First-principles data

With PBEsol on r²SCAN geometries, we obtain for lanthanum diffusion via vacancies in titanium carbosilicide (P6₃/mmc) (Si-site substitutional–vacancy pair, vacancy also on the Si site) (remark: not checked against measurements) a solute-vacancy binding energy (positive if they attract) of -0.03 eV.

With optB86b-vdW on r²SCAN geometries, we obtain for Sc migration by the vacancy mechanism in RuSi (Pm-3m) (on Si's site, paired with a vacancy of Si) (remark: not checked against measurements) a solute-vacancy binding energy (positive if they attract) of 0.03 eV.